{"formula": "unsupported (100) nanosheet comprising 6 cationic layers of orthorhombic Pbcn-HfO₂", "case": "4.9 × 5.7 × 5.2 Å cell setting, -1.5% equibiaxial strain, adsorbate-free", "xc": "r²SCAN+rVV10", "remark": "this method missed its lab check", "interlayer relaxation between cation layers 1 and 2 relative to the bulk (numbered from the surface, averaged over both faces) [%]": -1.4, "interlayer relaxation between cation layers 2 and 3 relative to the bulk (numbered from the surface, averaged over both faces) [%]": 0.6, "interlayer relaxation between cation layers 3 and 4 relative to the bulk (numbered from the surface, averaged over both faces) [%]": -0.3}
{"formula": "slab model of the orthorhombic Pca21 Hf₀.₅Zr₀.₅O₂ (101) surface (free-standing, 8 cation layers)", "case": "polarization along the c axis, alternating Hf/Zr layers, per 37 Å² surface cell: 4 adsorbed H₂O per side, 1 H⁺ moved from the positive to the negative side", "xc": "r²SCAN+rVV10", "remark": "not checked against measurements", "percent change in the distance between cation planes 1 and 2 with respect to the bulk (counting from the positively polarized surface) [%]": 1.6, "percent change in the distance between cation planes 2 and 3 with respect to the bulk (counting from the positively polarized surface) [%]": -2.7, "percent change in the distance between cation planes 3 and 4 with respect to the bulk (counting from the positively polarized surface) [%]": 2.0, "percent change in the distance between cation planes 4 and 5 with respect to the bulk (counting from the positively polarized surface) [%]": -0.8, "percent change in the distance between cation planes 5 and 6 with respect to the bulk (counting from the positively polarized surface) [%]": 0.1, "percent change in the distance between cation planes 6 and 7 with respect to the bulk (counting from the positively polarized surface) [%]": -0.1}
{"formula": "freestanding ZrO₂ membrane with (001) faces and 6 cation layers, derived from the tetragonal P42/nmc polymorph", "case": "indices for (a, b, c) = (3.6, 3.6, 5.2) Å, 2 H₂O(ads) per 26 Å² on each side", "xc": "r²SCAN+rVV10", "remark": "not checked against measurements; the film left that phase as it relaxed, and what it became depends on the search", "interlayer relaxation between cation layers 1 and 2 relative to the bulk (numbered from the surface, averaged over both faces) [%]": 3.6, "interlayer relaxation between cation layers 2 and 3 relative to the bulk (numbered from the surface, averaged over both faces) [%]": 3.0, "interlayer relaxation between cation layers 3 and 4 relative to the bulk (numbered from the surface, averaged over both faces) [%]": 3.1}